Simulation summary

(NS2F4)(AsF6) (P21, monoclinic)
functional: r²SCAN+D4
mass density: 2.69 g/cc
energy above the convex hull of competing phases: 61 meV atom⁻¹

alphaII-VO(PO4)
functional: r²SCAN+rVV10
mass density: 3.51 g/cc
energy above the convex hull of competing phases: -90 meV atom⁻¹
energy of cohesion: 5.72 eV/atom

TiFeRuGe (F-43m)
functional: DFT (r2SCAN)
mass density: 8.94 g/cc
energy of cohesion: 5.37 eV/atom

FeW2N5 (C2221, orthorhombic)
functional: DFT (r2SCAN)
net magnetic moment μ: 0.00 Bohr magnetons per atom

Fe3Ir2 (I4/mmm)
functional: DFT (r2SCAN)
mass density: 13.85 g/cc
energy of cohesion: 5.80 eV/atom
N(EF): 0.662 per eV per atom

CsInSe2 (I4/mcm, tetragonal)
functional: r²SCANh
theoretical Eg^dir: 2.82 eV
mass density: 4.98 g/cc

Rb2(OH)2·H2O (Imm2, orthorhombic)
functional: hybrid DFT (HSE06)
theoretical Eg^dir: 5.64 eV

La13Sm3Mg4Cu4 (R3m, rhombohedral)
functional: DFT (PBEsol)
volume per atom: 29.2 Å³/atom